Computed values

Formula  System  Method  Remark  Shortest In-O bond distance [Å]  Maximum bond distance r_max(In–O) [Å]  Bond length between surface In and adsorbate O [Å]
hydroxyl-terminated bixbyite In2O3(111) with 3.4 bridging OH groups per square nanometer  surface In atom (bonded to 5 O, and to O of the adsorbate; 1.7 Å below the adsorbate-free surface's top heavy atom; one of 3 alike) beside the adsorbed product of the step OH* + MeSO3H → O3SMe* + H2O, adsorbed at a surface density of 0.56 × 10¹⁴ per cm²  r2SCAN+rVV10  the product may have lower forms  2.11  2.25  2.33